Computed values

compound, system, theory, remark, outward E_kin of SiHCl₂ after escape (estimate for 2.918 eV recoil) [eV]
"HCl-modified H:Si₀.₅Ge₀.₅(100)-(2×1) (4.9 added HCl/nm², originally one H per dimer atom)", "recoil ejection of SiHCl2 from the surface, SiHCl₂ with 1 Si-Ge bond to the surface given a translational kick straight out along the normal, its Si starting 2.42 Å under the highest atom, in a 1.22 nm² cell at 0 K", r2SCAN molecular dynamics, "not checked against measurements; may be off, as the trajectory didn't conserve energy well", 0.09